compound	system	theory	remark	result
hydrogen interstitial (H_i) in a-In-Ga-Zn-O with In:Ga:Zn = 2:3:1	EF at CBM, ½H₂ as reference state, 174-atom structure no. 3	HISS	a learned potential made the glass; the activation energy is too high, to judge by measurements; the highest saddle's energy is only estimated	lowest formation energy plus long-range migration barrier (charge +1) 0.83 eV
scandium-doped wurtzite AlN (33.3% of cation sites)	zero pressure, one Al₃₂Sc₁₆N₄₈ SQS	LDA	the same calculation in r2SCAN+rVV10 missed its lab check	electromechanical coupling kt² 26.4 %
InGaZnO₄ with an amorphous structure	O atom (bonded to 1 In, 1 Ga and 2 Zn; 3.03 Å from the defect) at an O vacancy (charge 0; the missing O was bonded to 1 In, 1 Ga and 1 Zn; nearest metals In at 1.6 Å, Ga at 1.6 Å, Zn at 2.7 Å, Zn at 3.1 Å and Ga at 3.4 Å)	HSE06 on r²SCAN geometries	such values missed their lab check; a learned potential made the glass	quadrupole coupling C_Q of ¹⁷O 2.07 MHz
conversion of adsorbed WOF₄ and adsorbed zinc into adsorbed WOF₃ and adsorbed ZnF on W(110)	-	rev-vdW-DF2	this method puts whole depositions too far uphill	reaction energy (each species adsorbed separately) -0.49 eV
a-SiO₂ (1 OH per 6 Si, Si₃₆O₇₅H₆ supercell)	reaction Si-OH + NH3 → Si-NH2 + H2O of one molecule with one Si-OH bond, for cleavage of one typical Si–O bond of length 1.61 Å, Si center bound to 4 O, departing O bound to 1 H and 1 Si, Si–O–H angle 123°	r²SCAN+rVV10	barely checked against measurements; the glass is a bond-switching model; probably about 0.2 eV too low, to judge by coupled cluster on molecules	transition-state energy (relative to the free gas and the empty glass) 1.19 eV; activation barrier (from the molecule's lowest state beside the bond) 1.77 eV
SiH₃Br* → SiH₃* + Br* on the Si-terminated TaSi₂(101̄2) surface	-	RPBE//rev-vdW-DF2	it probably has a faster way to split	energy of the transition state relative to the gas-phase reactant 0.72 eV
neutral C atom interacting with a neutral Cu atom in vacuum	lowest-energy state found, zero impact parameter, as a function of c.m. collision energy	scalar-relativistic LDA	not checked against measurements	distance of closest approach (at 1000 eV) 0.3467 Å; distance of closest approach (at 3000 eV) 0.2142 Å
amorphous indium gallium zinc oxide with an atomic ratio of In:Ga:Zn = 5:1:3	O atom (bonded to 3 In and 1 Zn at 2.00 to 2.16 Å), no defects, quench #1	LAK on r²SCAN geometries	such values missed their lab check; a learned potential made the glass	quadrupole coupling C_Q of ¹⁷O -1.20 MHz
P in place of one Ti atom in the top plane of the Si/Ti-terminated C54-TiSi2(131) surface	unit cell with a < b < c	RPBE on rescaled rev-vdW-DF2 geometries	the same calculation in rev-vdW-DF2 missed its lab check on pure metals; metastable, as the impurity lies lower away from the site	substitution energy (P taken from gaseous PH3 minus 3/2 H2, Ti returned to solid Ti) 1.26 eV; segregation energy (from the like site 4.6 Å deep, negative if this site is favored) -2.47 eV
clean (1̄11) surface of monoclinic HfO₂	ordered monolayer of the amine C4H11N (R-NH2 → RNH2*, R = butyl), areal density 2.29 nm⁻², 1-molecule supercell	optB88-vdW on rev-vdW-DF2 geometries	not checked against measurements	reaction energy per molecule (from the uncoated surface and the gas, negative if favourable) -1.90 eV
H(ads) on Ru(101̄5) precovered with acac (C5H7O2) at 1.8 ligands/nm²	1.69 nm² cell, acac: acetylacetonate	rev-vdW-DF2	this method missed its lab check on clean surfaces; the clean surface's cell may differ in width	change in adsorption energy from the clean surface (positive if weaker) 0.03 eV
clean Cu(111) surface	reaction C2H5S* + H2O → EtSH + OH* at a full inhibitor layer of ethanethiol (bound by EtSH → C2H5S* + ½ H2; 6.1 per nm²), 1.48 nm² supercell, gas pressure 10 Pa	transition-state theory on rev-vdW-DF2//r²SCAN+rVV10	r2SCAN+rVV10 missed its lab check on layers' densities and losses; a lower path may exist	log10 of the net rate per site in s⁻¹, ignoring competing reactions (150 °C) -13.8; log10 of the net rate per site in s⁻¹, ignoring competing reactions (250 °C) -10.1; log10 of the net rate per site in s⁻¹, ignoring competing reactions (350 °C) -7.7; log10 of the net rate per site in s⁻¹, ignoring competing reactions (450 °C) -6.0
gaseous CoS2	name: cobalt disulfide	r²SCAN-D4//ωB97X-D3(BJ)	the doublet is spin-contaminated, so the true gap may differ much; a ground state's spin is unsure	electronic energy of the doublet relative to the sextet 0.17 eV
low-cristobalite SiO₂(101) with 4.9 single silanol groups per square nanometre	reaction O-MoCl4* + BEt3 → O-MoEtCl3* + BEt2Cl (ligand swap with a co-reactant; following O-H* + MoCl5 → O-MoCl4* + HCl; the grafted Mo is bonded to one O of the surface), 1.63 nm² simulation cell	r²SCAN+rVV10	-	Bader charge of the reacting Mo atom at the transition state 2.16 e; Bader charge of the reacting Cl atom at the transition state -0.62 e; Bader charge of the reacting B atom at the transition state 1.90 e; Bader charge of the reacting C atom at the transition state -0.34 e
Gd-doped tetragonal (P42/nmc) Hf₀.₅Zr₀.₅O₂ with Gd on 6.25% of cation sites and compensating vacancies on 1.56% of O sites	zero pressure, one Hf₁₅Zr₁₅Gd₂O₆₃ SQS	r²SCAN+rVV10	-	effective coordination number of O 3.4; mean bond length of O 2.154 Å
gaseous (CH2SiH2)3	name: 1,3,5-trisilacyclohexane	ωB97M-V//ωB97X-D3(BJ)	-	vertical ionization energy 10.28 eV; adiabatic ionization energy 9.37 eV